Computed values

## bare β-Si3N4 (0001) surface, N atom (in C6H18N3Si; bonded to 2 C and Si, and to Si of the surface; N-C 1.49 to 1.50 Å, N-Si 2.02 Å, N-surface Si 1.81 Å) of reacted SiH(NMe2)3 (split into C6H18N3Si (on N and Si) and H (on N)), coverage = 0.67/nm2
r²SCAN on r²SCAN+rVV10 geometries results
remark: the surface is metastable, as it has a lower form; other products may be lower
Q_Bader of N (ground state): -1.60 e
Bader atomic charge q(N) in the core-hole final state, hole charge counted: -1.38 e
Bader electrons gained by the adsorbate upon core-hole creation (overestimates the charge transfer): 0.21